Computed values

1. Ba2SrI6 (P-62m, #189), -0.8% [11-20] uniaxial strain: r2SCAN volume per atom 40.9 Å^3/atom
2. CdZn2O3 (P3m1, #156), (10-10) biaxial strain, ε = +2.25%: r2SCAN volume per atom 13.5 Å^3/atom
3. PtPd2Zn6 (C2/m, #12), (001) biaxial strain, ε = -1.5%: SevenNet-l3i5 (machine-learned potential) volume per atom 14.5 Å^3/atom
4. Sc3SiS2 (Immm, #71), (001) biaxial strain, ε = -0.5%: r2SCAN volume per atom 18.6 Å^3/atom
5. Pb2TiO4 (I4/mmm), at 3 GPa: SevenNet-l3i5 (machine-learned potential) volume per atom 14.2 Å^3/atom
6. TeSe2 (P21): rev-vdW-DF2 volume per atom 29.9 Å^3/atom
7. Cr2AlC (R3m, #160): HSE06 volume per atom 10.7 Å^3/atom
8. Zr2MoGe2 (P4/mbm, #127): SG4 volume per atom 17.4 Å^3/atom
9. Hf3PtSe8 (P-3m1), -1.5% biaxial strain in the (0001) plane: rev-vdW-DF2 volume per atom 23.6 Å^3/atom
10. Cu2InAlO4 (P2/m, #10): r2SCAN volume per atom 11.8 Å^3/atom
11. PtAuS2 (P2/m, #10): r2SCAN volume per atom 19.6 Å^3/atom
12. LaYNi4Ga2 (P-6m2): PET-OMat-S (machine-learned potential) volume per atom 17.4 Å^3/atom